Calculated properties

| Compound | Space group | Theory | Remark | B/G | Longitudinal sound velocity [km s⁻¹] | Transverse wave speed c_T [km s⁻¹] | v_m [km s⁻¹] | Debye temp. [K] | Minimum lattice thermal conductivity κ_min [W/(m·K)] |
|---|---|---|---|---|---|---|---|---|---|
| Sr₃Pd₂Au₂Si₄ | Immm | r2SCAN meta-GGA | metallic, and in good metals electrons carry most of the heat | 2.24 | 4.39 | 2.32 | 2.60 | 278 | 0.65 |
| ordered LaSe₀.₂₅S₀.₇₅ | Cmmm | r2SCAN+rVV10 | metallic, and in good metals electrons carry most of the heat | 2.08 | 4.85 | 2.62 | 2.93 | 294 | 0.64 |
| Ca₂Ir₂ZnIn₃ | Cm | r2SCAN meta-GGA | metallic, and in good metals electrons carry most of the heat | 2.34 | 3.59 | 1.87 | 2.09 | 224 | 0.53 |
| GdPdTl | P-62m | r2SCAN meta-GGA | metallic, and in good metals electrons carry most of the heat | 2.95 | 3.37 | 1.63 | 1.83 | 193 | 0.46 |
| Sr₂AgO₂F₂ | I4/mmm | r2SCAN meta-GGA | metallic, and in good metals electrons carry most of the heat | 2.05 | 5.27 | 2.87 | 3.20 | 382 | 0.99 |
| BaTaV₂O₈ | P1 | r2SCAN+U | - | 2.69 | 4.43 | 2.21 | 2.48 | 291 | 0.77 |
| LiAlSi | F4̄3m | r2SCAN meta-GGA | - | 1.10 | 8.66 | 5.55 | 6.10 | 702 | 1.6 |
| Ti₃AlN | Pm3̄m | r2SCAN meta-GGA | metallic, and in good metals electrons carry most of the heat | 5.78 | 6.96 | 2.61 | 2.96 | 367 | 1.2 |
| YbNi4As2 | P42/mnm | r2SCAN meta-GGA | metallic, and in good metals electrons carry most of the heat | 2.26 | 5.00 | 2.64 | 2.95 | 367 | 1.0 |
| Nb₆FeRu | I4/mmm | r2SCAN meta-GGA | metallic, and in good metals electrons carry most of the heat | 3.03 | 5.57 | 2.67 | 3.00 | 349 | 0.93 |
| SrPt₂Al₃ | C2/m | r2SCAN meta-GGA | metallic, and in good metals electrons carry most of the heat | 2.36 | 4.50 | 2.34 | 2.62 | 292 | 0.71 |
| CdI2-type titanium(II) chloride | - | r2SCAN+U+rVV10 | - | 1.79 | 3.63 | 2.05 | 2.28 | 239 | 0.53 |